| crystal | system | functional | remark | ΔE_seg of the lowest-energy segregation site vs. the most stable bulk Rh site (negative = favourable) [eV] |
|---|---|---|---|---|
| cobalt at the Σ3 (111) coherent twin boundary with a [11̄0] tilt axis in fcc rhodium | boundary loaded with 1.33 solute atoms per nm² | r2SCAN | this method missed its lab check | -0.06 |